Computed values

Formula & Symmetry & Case & Functional & Result \\
\hline
FeF4 (iron fluoride) & P2_1/c, monoclinic & - & r2SCANh & net magnetic moment 0.00 μB/atom \\
Co(OH)F & Pmn2_1, orthorhombic & - & r2SCAN meta-GGA & net magnetic moment 0.00 μB/atom \\
TlEuS2 & R-3m & - & r2SCAN meta-GGA & computed band gap 0.00 eV \\
Ta5NbMn6C2 & I41md & - & r2SCAN meta-GGA & density 11.42 g/cm³; energy above competing phases 15 meV/atom; cohesive energy 6.08 eV/atom; states at Fermi level 0.37 per eV per atom \\
Sc2Ir intermetallic & Fddd, orthorhombic & - & DFT (PBE) & volume 20.3 Å³/atom \\
CrCoSiP & P2_1, monoclinic & spin polarisation off & r2SCAN meta-GGA & shear modulus 113 GPa; Young's modulus 283 GPa \\
Cr2CCl2 & P-3m1 & - & HSE06+D3 & computed least direct gap 2.55 eV; density 4.31 g/cm³ \\
Cu2NiSiO5 & C2/m, monoclinic & - & r2SCAN+U & density 4.82 g/cm³; energy above competing phases 38 meV/atom \\
CaGeF6 & P-31c, trigonal & - & r2SCAN meta-GGA & density 3.40 g/cm³; energy above competing phases -35 meV/atom; cohesive energy 4.70 eV/atom \\
vacancy-ordered double perovskite Rb2HfCl6 & Fm-3m, cubic & - & r2SCAN+rVV10 & density 3.70 g/cm³; energy above competing phases -108 meV/atom; cohesive energy 4.16 eV/atom \\
LuCuS2 & R-3m & - & r2SCAN with spin-orbit coupling & spin splitting at the valence edge in r2SCAN 0.000 meV; Rashba coefficient of the valence edge in r2SCAN 0.00 eV Å; spin splitting at the conduction edge in r2SCAN 0.000 meV; Rashba coefficient of the conduction edge in r2SCAN 0.00 eV Å; valley splitting of the valence edge in r2SCAN 0.000 meV \\
BaTa2O6 (barium tantalum oxide) & Fm-3m, cubic & - & PET-MAD & rise of pressure for each kelvin at fixed volume and 300 K by a learned potential 3.65 MPa/K \\
K2Cu2Cd(CN)6 & C2/m & - & DFT (PBEsol) & volume 18.4 Å³/atom \\
BP3N6 & P1, triclinic & - & r2SCAN meta-GGA & bulk modulus 168 GPa \\
NaMnCrO4 (sodium manganese chromium oxide) & P4_122, tetragonal & - & r2SCAN+U & formation energy -2.10 eV/atom \\
TiMnFe4Si2 (titanium manganese iron silicide) & P4/mmm, tetragonal & - & DFT (PBE) & volume 11.2 Å³/atom \\